Simulation summary

ZrNBr/MoSi₂N₄ van der Waals heterostructure by r2SCAN+rVV10 with HSE06 band edges -> conduction-band offset (top layer minus the bottom layer) -0.869 eV
GaSe/MoSeS van der Waals heterostructure by r2SCAN+rVV10 with HSE06 band edges -> conduction-band offset (top layer minus the bottom layer) 0.986 eV
MoSe₂/ZrS₂ van der Waals heterostructure by r2SCAN+rVV10 with HSE06 band edges -> conduction-band offset (top layer minus the bottom layer) 1.131 eV
HgI₂/WSi₂N₄ van der Waals heterostructure by r2SCAN+rVV10 with HSE06 band edges -> conduction-band offset (top layer minus the bottom layer) -0.953 eV